Computed values

| Formula | Symmetry | Case | Functional | Result |
|---|---|---|---|---|
| Zn2As2O7 | C2/m | - | r2SCAN+rVV10 | density ρ 5.04 g/cm³; energy relative to competing phases 16 meV/atom; cohesive energy 4.19 eV atom⁻¹ |
| RuCoNb(110) surface | I4mm | - | r2SCAN | WF 4.46 eV |
| CuZr(001) surface | Cm | - | r2SCAN | γ$_{surf}$ 1.64 J m⁻² |
| Zr$_{4}$BN$_{3}$ | Pm$\bar{3}$m | dilute Ti impurity | r2SCAN | enthalpy of dissolution per Ti atom 0.06 eV; enthalpy of solution of Ti at saturation 0.56 eV; volume change per Ti solute atom -4.9 Å³ |
| Zn$_{3}$Ni$_{2}$Ca(10$\bar{1}$0) surface | P6/mmm | NSP calculation | r2SCAN | WF 3.90 eV |
| MoCa$_{6}$O$_{8}$(110) surface | Fm$\bar{3}$m | - | r2SCAN+U+rVV10 | γ$_{surf}$ 0.98 J m⁻² |
| Sc5Ga2Sb2 | Cmce | - | r2SCAN | E$_{f}$ -0.90 eV atom⁻¹ |
| MnP-type zirconium monotelluride | Pnma | - | r2SCAN+rVV10 | E$_{f}$ -1.04 eV atom⁻¹ |